Computed values

amorphous HfO2 with 6.7 OH per nm², reaction O-H* + Ru(EtCp)(dmpd) → O-Ru(dmpd)* + EtCpH (Ru(EtCp)(dmpd) = (2,4-dimethylpentadienyl)(ethylcyclopentadienyl)ruthenium), 1.19 nm² cell
functional: r²SCAN+rVV10
remark: one patch of a glass that a learned potential made
length of the Ru-O bond created by the reaction, measured in the product: 2.06 Å

Cu2O(100) surface bearing 5.6 bridging OH groups per nm², representing the native oxide of copper, reaction O-H* + RuCp2 → O-Ru(C5H5)* + CpH (RuCp2 = bis(cyclopentadienyl)ruthenium), 1.43 nm² surface unit cell
functional: r²SCAN+rVV10
length of the Ru-O bond created by the reaction, measured in the product: 1.96 Å

α-cristobalite SiO2(101) surface with a single-silanol density of 4.9 nm⁻², reaction O-Ru(C5H5)* + H2O → O-Ru(OH)* + CpH (co-reactant's ligand exchange; following O-H* + RuCp2 → O-Ru(C5H5)* + CpH; the grafted Ru is bonded to one O and one OH of the surface), surface cell area 1.63 nm²
functional: r²SCAN+rVV10
Ru-O internuclear distance across the new bond in the optimized product structure: 1.93 Å
H-O internuclear distance across the new bond in the optimized product structure: 0.98 Å

amorphous TiO2 with 4.1 OH per 100 Å² of surface, reaction O-H* + RuCpEt(CO)2 → O-Ru(C5H5)(CO)2* + C2H6 (RuCpEt(CO)2 = dicarbonyl(cyclopentadienyl)(ethyl)ruthenium), 1.46 nm² surface unit cell
functional: r²SCAN+rVV10
remark: one patch of a glass that a learned potential made
length of the Ru-O bond created by the reaction, measured in the product: 2.03 Å

amorphous WO3 with 4.1 OH/nm² (model of the native oxide on W), reaction O-H* + Ru(EtCp)(NC4H4) → O-Ru(EtCp)* + pyrrole (Ru(EtCp)(NC4H4) = (ethylcyclopentadienyl)(pyrrolyl)ruthenium), 1.46 nm² surface unit cell
functional: r²SCAN+rVV10
remark: one patch of a glass that a learned potential made
length of the Ru-O bond created by the reaction, measured in the product: 2.01 Å